DFT results

formula; case; functional; remark; result
I-terminated Si(100)-(2×1) (one I per dimer atom); etch step (*Si)2(*SiI)SiI + HI(g) → (*Si)(*SiI)SiI2 + *SiH (HI breaking the Si-Si back bond), 1.18 nm² supercell; transition-state theory on RPBE//r2SCAN+rVV10; "r2SCAN+rVV10 missed its lab check on barriers; a lower path may exist; includes the strain of a crowded layer"; "log10 of the reaction rate per free site in s⁻¹ from the gas phase at 1 Torr and 25 °C -58.5; log10 of the reaction rate per free site in s⁻¹ from the gas phase at 1 Torr and 250 °C -32.4; log10 of the reaction rate per free site in s⁻¹ from the gas phase at 1 Torr and 600 °C -18.3"
α-cristobalite SiO2(101) surface with 2.4 trimethylsiloxy groups/nm² and 2.4 OH/nm²; etch step (*O)Si(CH3)3 + H2O(g) → (*O)Si(CH3)2(OH) + CH4(g) (H2O replacing CH3), surface unit cell of 1.63 nm²; transition-state theory on RPBE//r2SCAN+rVV10; r2SCAN+rVV10 missed its lab check on barriers; "log10 of the reaction rate per free site (s⁻¹) from the gas at 1 Torr and 250 °C -18.5; log10 of the reaction rate per free site (s⁻¹) from the gas at 1 Torr and 600 °C -10.2"